Computed values

orthorhombic La2Cu2O5 (Pbam, #55) was studied in r²SCAN linear response, where its Weiss temperature from linear-response exchange parameters equals -203 K and its linear-response MFA antiferromagnetic transition temperature T_N equals 429 K. Within r²SCAN linear response, triclinic LuFe2CrO6 (P1, #1) (transition: Curie) is found to have a Weiss temperature from linear-response exchange parameters of -904 K.